Calculated properties

With DFT (r2SCAN), we obtain for orthorhombic Pd2ErSi [Pnma, no. 62] a mean Bader basin volume V_Bader of Er of 15.1 Å3, a mean Bader basin volume V_Bader of Pd of 19.6 Å3 and a mean Bader basin volume V_Bader of Si of 14.3 Å3.
Calculations on tetragonal Pd9ScSb2 [P4/mmm, no. 123] with DFT (r2SCAN) yield a mean Bader basin volume V_Bader of Sc of 9.9 Å3, a mean Bader basin volume V_Bader of Pd of 16.5 Å3 and a mean Bader basin volume V_Bader of Sb of 17.1 Å3.
Calculations on monoclinic TaBaCsS4 [P21/m, no. 11] with r2SCAN+rVV10 yield a mean Bader basin volume V_Bader of Cs of 39.4 Å3, a mean Bader basin volume V_Bader of Ba of 27.1 Å3, a mean Bader basin volume V_Bader of Ta of 14.3 Å3 and a mean Bader basin volume V_Bader of S of 36.1 Å3.
With DFT (r2SCAN), we obtain for KLiMgO2 [C2/m] a mean Bader basin volume V_Bader of K of 18.5 Å3, a mean Bader basin volume V_Bader of Li of 2.9 Å3, a mean Bader basin volume V_Bader of Mg of 5.2 Å3 and a mean Bader basin volume V_Bader of O of 19.0 Å3.
With DFT (r2SCAN), we obtain for AgAlO2 [R3m] a mean Bader basin volume V_Bader of Ag of 15.8 Å3, a mean Bader basin volume V_Bader of Al of 3.2 Å3 and a mean Bader basin volume V_Bader of O of 11.9 Å3.
With DFT (r2SCAN), we obtain for orthorhombic PdTeO4 [Pbcn, no. 60] a mean Bader basin volume V_Bader of Pd of 14.0 Å3, a mean Bader basin volume V_Bader of Te of 9.2 Å3 and a mean Bader basin volume V_Bader of O of 12.2 Å3.
With DFT (r2SCAN), we obtain for Ba2SrZn3F12 [R-3m] a mean Bader basin volume V_Bader of Ba of 25.6 Å3, a mean Bader basin volume V_Bader of Sr of 16.2 Å3, a mean Bader basin volume V_Bader of Zn of 8.5 Å3 and a mean Bader basin volume V_Bader of F of 14.0 Å3.
Calculations on antifluorite dicalcium silicide with DFT (r2SCAN) yield a mean Bader basin volume V_Bader of Ca of 17.1 Å3 and a mean Bader basin volume V_Bader of Si of 57.6 Å3.
Calculations on NiZn3 [P63/mmc] with DFT (r2SCAN) yield a mean Bader basin volume V_Bader of Ni of 12.9 Å3 and a mean Bader basin volume V_Bader of Zn of 12.5 Å3.
Calculations on cubic ordered Ta0.5Nb0.5Co2 [F-43m, no. 216] with DFT (r2SCAN) yield a mean Bader basin volume V_Bader of Ta of 14.8 Å3, a mean Bader basin volume V_Bader of Nb of 14.2 Å3 and a mean Bader basin volume V_Bader of Co of 12.1 Å3.
Calculations on cubic InBiSr2O6 [Pn-3, no. 201] with DFT (r2SCAN) yield a mean Bader basin volume V_Bader of Sr of 16.9 Å3, a mean Bader basin volume V_Bader of Bi of 12.0 Å3, a mean Bader basin volume V_Bader of In of 11.1 Å3 and a mean Bader basin volume V_Bader of O of 14.4 Å3.
With r2SCAN+rVV10, we obtain for orthorhombic ScPTe [Pmmn, no. 59] a mean Bader basin volume V_Bader of Sc of 10.9 Å3, a mean Bader basin volume V_Bader of P of 19.4 Å3 and a mean Bader basin volume V_Bader of Te of 37.3 Å3.
With DFT (r2SCAN), we obtain for hexagonal Al12Ru4Dy3 [P63/mmc, no. 194] a mean Bader basin volume V_Bader of Dy of 17.0 Å3, a mean Bader basin volume V_Bader of Ru of 35.2 Å3 and a mean Bader basin volume V_Bader of Al of 10.3 Å3.
With DFT (r2SCAN), we obtain for orthorhombic Zn4AuLa [Cmcm, no. 63] a mean Bader basin volume V_Bader of La of 22.1 Å3, a mean Bader basin volume V_Bader of Au of 23.8 Å3 and a mean Bader basin volume V_Bader of Zn of 17.3 Å3.
Calculations on Mg2PdAg5 [Pbam] with DFT (r2SCAN) yield a mean Bader basin volume V_Bader of Mg of 6.0 Å3, a mean Bader basin volume V_Bader of Pd of 21.9 Å3 and a mean Bader basin volume V_Bader of Ag of 20.4 Å3.
With DFT (r2SCAN), we obtain for orthorhombic diiridium trisulfide (Ir2S3) [Pbcn, no. 60] a mean Bader basin volume V_Bader of Ir of 15.6 Å3 and a mean Bader basin volume V_Bader of S of 15.9 Å3.
With r2SCAN+U, we obtain for LaCrSbO6 [Cc] a mean Bader basin volume V_Bader of La of 19.3 Å3, a mean Bader basin volume V_Bader of Cr of 6.8 Å3, a mean Bader basin volume V_Bader of Sb of 9.0 Å3 and a mean Bader basin volume V_Bader of O of 14.2 Å3.
Calculations on LuCoGa5 [P4/mmm] with DFT (r2SCAN) yield a mean Bader basin volume V_Bader of Lu of 14.1 Å3, a mean Bader basin volume V_Bader of Co of 13.7 Å3 and a mean Bader basin volume V_Bader of Ga of 17.3 Å3.
With r2SCAN+U, we obtain for monoclinic PuIn3Cl6 [P21/c, no. 14] a mean Bader basin volume V_Bader of In of 31.9 Å3, a mean Bader basin volume V_Bader of Pu of 20.4 Å3 and a mean Bader basin volume V_Bader of Cl of 33.8 Å3.
With DFT (r2SCAN), we obtain for orthorhombic SnGaSc4N [Cmcm, no. 63] a mean Bader basin volume V_Bader of Sc of 12.0 Å3, a mean Bader basin volume V_Bader of Ga of 35.7 Å3, a mean Bader basin volume V_Bader of Sn of 39.6 Å3 and a mean Bader basin volume V_Bader of N of 13.9 Å3.
Calculations on tetragonal Mn5NbSc2B2 [P4/mbm, no. 127] with DFT (r2SCAN) yield a mean Bader basin volume V_Bader of Sc of 10.5 Å3, a mean Bader basin volume V_Bader of Nb of 17.5 Å3, a mean Bader basin volume V_Bader of Mn of 14.2 Å3 and a mean Bader basin volume V_Bader of B of 11.3 Å3.
With DFT (r2SCAN), we obtain for tetragonal In3AgMg4 [P4/mmm, no. 123] a mean Bader basin volume V_Bader of Mg of 7.6 Å3, a mean Bader basin volume V_Bader of Ag of 32.3 Å3 and a mean Bader basin volume V_Bader of In of 36.6 Å3.
Calculations on cubic Sn4Co4Sr3 [I-43m, no. 217] with DFT (r2SCAN) yield a mean Bader basin volume V_Bader of Sr of 20.1 Å3, a mean Bader basin volume V_Bader of Co of 16.1 Å3 and a mean Bader basin volume V_Bader of Sn of 32.5 Å3.
Calculations on monoclinic C24H28EuLiN8S4 [C2, no. 5] with r2SCAN+rVV10 yield a mean Bader basin volume V_Bader of Li of 3.9 Å3, a mean Bader basin volume V_Bader of Eu of 17.2 Å3, a mean Bader basin volume V_Bader of C of 9.1 Å3, a mean Bader basin volume V_Bader of N of 14.9 Å3, a mean Bader basin volume V_Bader of H of 6.4 Å3 and a mean Bader basin volume V_Bader of S of 29.6 Å3.
With DFT (r2SCAN), we obtain for monoclinic ordered PdGe0.75Si0.25 [Pm, no. 6] a mean Bader basin volume V_Bader of Pd of 17.0 Å3, a mean Bader basin volume V_Bader of Ge of 15.1 Å3 and a mean Bader basin volume V_Bader of Si of 13.2 Å3.
Calculations on HfRh2Cu [Fm-3m] with DFT (r2SCAN) yield a mean Bader basin volume V_Bader of Hf of 12.1 Å3, a mean Bader basin volume V_Bader of Rh of 17.7 Å3 and a mean Bader basin volume V_Bader of Cu of 11.8 Å3.
Calculations on tetragonal W3Nb5 [P4/mmm, no. 123] with DFT (r2SCAN) yield a mean Bader basin volume V_Bader of Nb of 15.6 Å3 and a mean Bader basin volume V_Bader of W of 19.7 Å3.
Calculations on orthorhombic HgCs3Cl5 [Pnma, no. 62] with r2SCAN+rVV10 yield a mean Bader basin volume V_Bader of Cs of 37.9 Å3, a mean Bader basin volume V_Bader of Hg of 22.6 Å3 and a mean Bader basin volume V_Bader of Cl of 34.7 Å3.
Calculations on tetragonal Ir9CoCr2 [P4/mmm, no. 123] with DFT (r2SCAN) yield a mean Bader basin volume V_Bader of Cr of 8.7 Å3, a mean Bader basin volume V_Bader of Co of 9.4 Å3 and a mean Bader basin volume V_Bader of Ir of 15.3 Å3.
Calculations on tetragonal ZnSr2SbO6 [I4/m, no. 87] with DFT (r2SCAN) yield a mean Bader basin volume V_Bader of Sr of 16.0 Å3, a mean Bader basin volume V_Bader of Zn of 7.9 Å3, a mean Bader basin volume V_Bader of Sb of 8.6 Å3 and a mean Bader basin volume V_Bader of O of 13.1 Å3.
With DFT (r2SCAN), we obtain for Sc5HfAl3 [P63/mcm] a mean Bader basin volume V_Bader of Sc of 13.6 Å3, a mean Bader basin volume V_Bader of Hf of 22.0 Å3 and a mean Bader basin volume V_Bader of Al of 32.7 Å3.
With DFT (r2SCAN), we obtain for tetragonal AlNiTi2 [I4/mmm, no. 139] a mean Bader basin volume V_Bader of Ti of 13.3 Å3, a mean Bader basin volume V_Bader of Ni of 18.2 Å3 and a mean Bader basin volume V_Bader of Al of 13.5 Å3.